Calculated properties

formula & system & functional & remark & stable charge with the Fermi level at the VBM of GaN [e] & stable charge with the Fermi level at the CBM of GaN [e] \\
\hline
O on N's site with added H near the interface of Al2O3 on GaN(0001) & 0.9 Å into the GaN from interface 1, the Ga face, (0001), of GaN against Al2O3 & r²SCAN & one site in one model; shallow levels aren't counted & 2 & 0.00 \\
C on N's site with added H near the interface of SiO2 on the polar faces of GaN & 3.9 Å into the GaN from interface 1, the Ga face, (0001), of GaN against SiO2 & HSE & one site in one model; shallow levels aren't counted & 1 & 0.00 \\